crystal; case; method; remark; ionization energy [eV]
Sb2Se2Te; two-dimensional (2D) nanosheet, +1.5% equibiaxial in-plane strain; rev-vdW-DF2; doubtful; 4.4
tungsten diselenide (WSe2); two-dimensional (2D) nanosheet, +0.5% equibiaxial in-plane strain; DFT (PBEsol); -; 5.2
indium monosulfide (InS); two-dimensional (2D) nanosheet, in the InSe lattice; HSEsol; -; 6.7
Mo2S3Se; sheet, +0.5% biaxial strain in its plane; hybrid DFT (HSE06); doubtful; 6.4
Bi2Sb4Te9; sheet; HSEsol; -; 5.4
WMoS4; sheet, -0.75% biaxial strain in its plane; HSEsol; -; 6.2
Ga4TeSeS2; sheet; DFT (PBEsol); doubtful; 5.6
HfSe2; sheet; DFT (PBEsol); -; 5.5
HfSSe; two-dimensional (2D) nanosheet; DFT (r2SCAN); doubtful; 6.1
boron antimonide (BSb); two-dimensional (2D) nanosheet; DFT-LDA; -; 4.7
GeGaSbTe4; two-dimensional (2D) nanosheet, +1.2% equibiaxial in-plane strain; RPBE+SOC; doubtful; 4.9
CdZnF4; sheet, +3.6% uniaxial strain along a shortest lattice vector, other dimensions held; LAK; -; 9.1
gold monochloride (AuCl); two-dimensional (2D) nanosheet; DFT-LDA; -; 5.6
MgCdCl4; two-dimensional (2D) nanosheet, in-plane uniaxial ε = +2%, ⊥ shortest lattice translation; DFT (PBEsol); -; 7.8
InSbSe2Te; two-dimensional (2D) nanosheet, in the BiSbSe2Te lattice; PBE0@PBE; doubtful; 6.2
WMoTe4; two-dimensional (2D) nanosheet, +1% equibiaxial in-plane strain; optB86b-vdW; -; 5.0